DFT-PBEsol run on intermetallic Ag12InSn2 (I4/m, no. 87) finished: density of states N(E) averaged over approximately EF ± 0.4 eV = 0.264 states/eV per atom